Calculations on IrF4 (space group Fdd2) (at 600 K) with r2SCAN yield a median phonon mean free path for heat conduction of 16 nm, a median group velocity of heat-carrying phonons of 1.9 km s⁻¹ and a median τ of heat-carrying phonons of 7.6 ps.
Calculations on AgY$_{3}$O$_{6}$ (space group P-1) (600 K) with r2SCAN yield a median phonon mean free path for heat conduction of 36 nm, a median group velocity of heat-carrying phonons of 3.4 km s⁻¹ and a median τ of heat-carrying phonons of 9.0 ps.
With r2SCAN, we obtain for Pb$_{2}$Sb$_{2}$O$_{7}$ (space group Ima2) (300 K) a median phonon mean free path for heat conduction of 3.3 nm, a median group velocity of heat-carrying phonons of 1.7 km s⁻¹ and a median τ of heat-carrying phonons of 3.3 ps.
Calculations on Zn2Sn2Sb3P (space group C2) (at 600 K) with r2SCAN+rVV10 yield a median phonon mean free path for heat conduction of 83 nm, a median group velocity of heat-carrying phonons of 2.1 km s⁻¹ and a median τ of heat-carrying phonons of 39 ps.
With r2SCAN+rVV10, we obtain for NbSe$_{2}$Br$_{2}$ (space group C2/m) (600 K) a median phonon mean free path for heat conduction of 23 nm, a median group velocity of heat-carrying phonons of 2.2 km s⁻¹ and a median τ of heat-carrying phonons of 8.7 ps.
With r2SCAN, we obtain for Ba$_{3}$TeO$_{6}$ (space group R-3) (300 K) a median phonon mean free path for heat conduction of 43 nm, a median group velocity of heat-carrying phonons of 2.1 km s⁻¹ and a median τ of heat-carrying phonons of 18 ps.
Calculations on TiW3 (space group Fm-3m) (at 300 K) with r2SCAN yield a median phonon mean free path for heat conduction of 190 nm, a median group velocity of heat-carrying phonons of 2.6 km s⁻¹ and a median τ of heat-carrying phonons of 74 ps.
Calculations on Lu2CAt2 (space group P-3m1) (at 600 K) with r2SCAN+rVV10 yield a median phonon mean free path for heat conduction of 9.7 nm, a median group velocity of heat-carrying phonons of 1.8 km s⁻¹ and a median τ of heat-carrying phonons of 5.5 ps.